Simulation summary

When an O atom (neighbours Ga at 1.83 Å (which has 4 O), Zn at 1.86 Å (3 O), Ga at 1.92 Å (3 O); 2.27 Å from the defect) at an O vacancy (charge 0; the missing O was bonded to 1 In, 1 Ga and 1 Zn; nearest metals Ga at 1.5 Å, In at 1.9 Å, Zn at 2.2 Å, Ga at 3.3 Å and Ga at 3.4 Å) in amorphous InGaZnO4 of low density (4.75 g/cm³) (1 eV broadening, energy scale calibrated to ZnO's measured peak) is calculated with LAK with a full core hole on r2SCAN geometries (remark: not checked against measurements; a learned potential made the glass), the O K-edge XAS peak cross-section (1st of 2 peaks) is 0.97 Mb and the O K-edge XAS intensity at the top of peak 2 of 2 (as a cross section) is 0.94 Mb.